Calculated properties

Task: estimate the DFT-r2SCAN result for CaPd2SnSb in P4/nmm.
Answer: occupation n_5s per Sb atom 1.6, occupied Sb 5s band centre relative to EF -9.93 eV, occupation n_5p per Sb atom 3.8 and occupied Sb 5p band centre relative to EF -3.33 eV

Q: What does DFT-r2SCAN give for Al2 In3 Ti3 in P-62m?
A: The occupation n_3p per Al atom is 2.3 and the occupied Al 3p band centre relative to EF is -3.30 eV.

Q: What does DFT-r2SCAN give for B2 Ir5 Sc2 W1 in P4/mbm?
A: The occupation n_2p per B atom is 2.6 and the occupied B 2p band centre relative to EF is -5.25 eV.

Task: estimate the r2SCAN+rVV10 result for C20H30Li2N2O12 in P-1.
Answer: occupation n_1s per H atom 0.5 and centre of gravity of the occupied H 1s states with respect to the top of the valence band -7.00 eV

Task: estimate the r2SCAN+rVV10 result for K4 P2 Pd1 S8 in P-1.
Answer: occupation n_3p per K atom 6.0, centre of gravity of the occupied K 3p states with respect to the top of the valence band -12.99 eV, occupation n_4d per Pd atom 8.9, centre of gravity of the occupied Pd 4d states with respect to the top of the valence band -2.14 eV, occupation n_3p per P atom 2.8 and occupation n_3p per S atom 4.7

Task: estimate the r2SCAN+U result for α-MnMoO4 in C2/m.
Answer: occupation n_3d per Mn atom 5.1, centre of gravity of the occupied Mn 3d states with respect to the top of the valence band -2.27 eV, occupation n_4d per Mo atom 3.4, centre of gravity of the occupied Mo 4d states with respect to the top of the valence band -5.15 eV, occupation n_2p per O atom 4.9 and centre of gravity of the occupied O 2p states with respect to the top of the valence band -3.66 eV

Task: estimate the DFT-r2SCAN result for In7 Zn1 in Fm-3m.
Answer: occupation n_3d per Zn atom 10, occupied Zn 3d band centre relative to EF -7.34 eV, occupation n_5s per In atom 1.3, occupied In 5s band centre relative to EF -4.61 eV, occupation n_5p per In atom 1.8 and occupied In 5p band centre relative to EF -3.71 eV

Q: What does DFT-r2SCAN give for C1 Sc3 Se2 in Immm?
A: The occupation n_3d per Sc atom is 1.8, the occupied Sc 3d band centre relative to EF is -3.32 eV, the occupation n_2p per C atom is 3.5, the occupied C 2p band centre relative to EF is -2.44 eV, the occupation n_4p per Se atom is 4.7 and the occupied Se 4p band centre relative to EF is -4.71 eV.

Task: estimate the DFT-r2SCAN result for Cu4 Ge1 P8 in I41/a.
Answer: occupation n_3p per P atom 3.6 and centre of gravity of the occupied P 3p states with respect to the top of the valence band -4.39 eV

Q: What does r2SCAN+rVV10 give for Ca6Se5S in C2/m?
A: The occupation n_4p per Se atom is 5.4, the centre of gravity of the occupied Se 4p states with respect to the top of the valence band is -1.51 eV, the occupation n_3p per S atom is 5.4 and the centre of gravity of the occupied S 3p states with respect to the top of the valence band is -1.77 eV.

Task: estimate the DFT-r2SCAN result for Hf6 Sn1 Ta1 in Pm-3.
Answer: occupation n_5p per Sn atom 3.1 and occupied Sn 5p band centre relative to EF -3.08 eV

Task: estimate the DFT-r2SCAN result for Ga1 Ni7 P2 in I4/mmm.
Answer: occupation n_3d per Ni atom 8.9, occupied Ni 3d band centre relative to EF -2.31 eV, occupation n_4s per Ga atom 1.3, occupied Ga 4s band centre relative to EF -7.77 eV, occupation n_4p per Ga atom 2.6 and occupied Ga 4p band centre relative to EF -4.18 eV

Q: What does r2SCAN+rVV10 give for Cs2 Ge2 Se5 in C2/c?
A: The occupation n_5p per Cs atom is 6.0, the centre of gravity of the occupied Cs 5p states with respect to the top of the valence band is -7.69 eV, the occupation n_4s per Ge atom is 1.3, the centre of gravity of the occupied Ge 4s states with respect to the top of the valence band is -9.47 eV, the occupation n_4p per Ge atom is 2.3 and the occupation n_4p per Se atom is 4.6.

Task: estimate the DFT-r2SCAN result for V2Ru3Ir in P2/m.
Answer: occupation n_3d per V atom 3.8, occupied V 3d band centre relative to EF -2.49 eV, occupation n_4d per Ru atom 7.3, occupied Ru 4d band centre relative to EF -3.07 eV, occupation n_5d per Ir atom 7.8 and occupied Ir 5d band centre relative to EF -3.83 eV

Q: What does DFT-r2SCAN give for VPd2Cu2 in C2/m?
A: The occupation n_3d per V atom is 3.8, the occupied V 3d band centre relative to EF is -2.01 eV, the occupation n_4d per Pd atom is 9.3, the occupied Pd 4d band centre relative to EF is -3.45 eV, the occupation n_3d per Cu atom is 9.7 and the occupied Cu 3d band centre relative to EF is -2.88 eV.

Task: estimate the DFT-r2SCAN result for As2 Cu1 Sr1 in P4/nmm.
Answer: occupation n_3d per Cu atom 9.7, occupied Cu 3d band centre relative to EF -2.92 eV, occupation n_4s per As atom 1.8, occupied As 4s band centre relative to EF -10.60 eV, occupation n_4p per As atom 4.1 and occupied As 4p band centre relative to EF -2.61 eV

Task: estimate the DFT-r2SCAN result for Ni1 Sn1 Tm1 in Pnma.
Answer: occupation n_5p per Sn atom 3.1 and occupied Sn 5p band centre relative to EF -2.87 eV

Task: estimate the DFT-r2SCAN result for Te1 Y7 in Cmcm.
Answer: occupation n_4d per Y atom 2.1, occupied Y 4d band centre relative to EF -0.98 eV, occupation n_5s per Te atom 1.6, occupied Te 5s band centre relative to EF -12.56 eV, occupation n_5p per Te atom 4.5 and occupied Te 5p band centre relative to EF -4.38 eV

Q: What does r2SCAN+rVV10 give for Ag2 Br4 Cl1 in C2/m?
A: The occupation n_4d per Ag atom is 9.8, the occupied Ag 4d band centre relative to EF is -2.83 eV, the occupation n_4p per Br atom is 5.2, the occupied Br 4p band centre relative to EF is -2.45 eV, the occupation n_3p per Cl atom is 5.4 and the occupied Cl 3p band centre relative to EF is -3.08 eV.

Task: estimate the DFT-r2SCAN result for MgRuTeO6 in P42nm.
Answer: occupation n_2p per O atom 5.0 and centre of gravity of the occupied O 2p states with respect to the top of the valence band -3.88 eV

Task: estimate the DFT-r2SCAN result for Cu1 In3 in Pnma.
Answer: occupation n_3d per Cu atom 9.7, occupied Cu 3d band centre relative to EF -3.50 eV, occupation n_5s per In atom 1.3, occupied In 5s band centre relative to EF -4.97 eV, occupation n_5p per In atom 1.9 and occupied In 5p band centre relative to EF -3.70 eV

Q: What does DFT-r2SCAN give for Ag1 Ga1 La4 O1 in Cmcm?
A: The occupation n_4s per Ga atom is 1.2, the occupied Ga 4s band centre relative to EF is -5.73 eV, the occupation n_4p per Ga atom is 2.3, the occupied Ga 4p band centre relative to EF is -1.14 eV, the occupation n_2p per O atom is 4.7 and the occupied O 2p band centre relative to EF is -5.15 eV.

Task: estimate the DFT-r2SCAN result for MgInAlS4 in Imma.
Answer: occupation n_5s per In atom 0.9, centre of gravity of the occupied In 5s states with respect to the top of the valence band -6.12 eV, occupation n_5p per In atom 1.6, occupation n_3p per Al atom 1.5, occupation n_3p per S atom 4.9 and centre of gravity of the occupied S 3p states with respect to the top of the valence band -2.13 eV

Q: What does DFT-r2SCAN give for La2Ir2In in P4/mbm?
A: The occupation n_5s per In atom is 1.2, the occupied In 5s band centre relative to EF is -5.68 eV, the occupation n_5p per In atom is 2.0 and the occupied In 5p band centre relative to EF is -2.38 eV.